compound; space group; system; theory; remark; result
bismuth oxybromide; P4/nmm, #129; -; r2SCAN+rVV10; -; "E_exf per unit area 19.6 meV Å⁻²; energy per atom required to isolate a layer from the bulk 50 meV per atom; ionization potential of the 2D sheet 7.56 eV"
LaCa₂SrTe₄; P2/m, #10; (111) slab, LaCa2SrTe4 termination above LaCa2SrTe4; r2SCAN+rVV10; -; "Δz of surface Te (positive away from the slab center) 0.11 Å; Δz of surface Ca (positive away from the slab center) -0.15 Å; Δz of surface Sr (positive away from the slab center) -0.05 Å; Δz of surface La (positive away from the slab center) -0.22 Å"
MnRhSi; Pnma; (001) surface, ending in Mn over Si; r2SCAN meta-GGA; -; Δz of surface Mn (positive away from the slab center) -0.17 Å
cementite-type Pd₃Si; -; Cu in dilute solid solution; r2SCAN meta-GGA; "it replaces Si; with a chemical potential of -2.33 eV for the replaced atom"; heat of solution with respect to the pure elemental solute 0.16 eV